DFT results

Y2CoPd3 (space group R-3m)
functional: TASK
net magnetic moment: 0.2 μB per atom

TaAg₅Zn₄ (space group P4/mmm)
functional: HSEsol
density of states within about 0.2 eV of the Fermi level: 0.290 states/eV per atom

HgCdSeTe (space group Fmm2)
functional: Stillinger-Weber (force field)
volume: 31 Å³ per atom

PdPt₄ (space group C2/m)
functional: HSE06 hybrid DFT
density of states within about 0.2 eV of the Fermi level: 1.245 states/eV per atom